Calculated properties

We ran r2SCAN+rVV10 on initially clean amorphous InGaZnO4 after adsorption of 12.0 HBr/nm² (1.16 nm² cell) (remark: a rebuilt layer, which a real surface needn't reach; from a provisional projection; one patch of a glass that a learned potential made) and found that its mean ICOHP of the intact back bonds to Ga, In, Zn before the modification (surface O bonded to 1 H of the added atoms) is -5.40 eV and its mean ICOHP of the intact back bonds to Ga, In, Zn after the modification (surface O bonded to 1 H of the added atoms) is -5.15 eV.